According to r²SCAN+rVV10, free-standing GeO2(100) (α-PbO2-type parent phase, Pbcn, No. 60, thickness of 6 cation layers) (3 adsorbed H2O per face per 25 Å² surface unit cell, indices based on a 4.3 × 5.3 × 4.8 Å unit cell) (remark: not checked against measurements; some molecules are loosely bound and turn easily; sensitive to the arrangement of H) has a mean nearest-neighbor cation–anion distance in cation layer 1 from the face with higher E_vac of 1.881 Å, a mean nearest-neighbor cation–anion distance in cation layer 2 from the face with higher E_vac of 1.887 Å, a mean nearest-neighbor cation–anion distance in cation layer 3 from the face with higher E_vac of 1.890 Å, a mean nearest-neighbor cation–anion distance in cation layer 4 from the face with higher E_vac of 1.890 Å, a mean nearest-neighbor cation–anion distance in cation layer 5 from the face with higher E_vac of 1.887 Å and a mean nearest-neighbor cation–anion distance in cation layer 6 from the face with higher E_vac of 1.881 Å.